| Crystal | Symmetry | Case | Functional | Remark | Substitutional energy [eV] |
|---|---|---|---|---|---|
| FeAl6 | Cmcm | Cd substituting for Al (site 1 of 3), 1 in 24 | r2SCAN-L | doubtful: it includes the strain energy of another functional's geometry | 0.93 |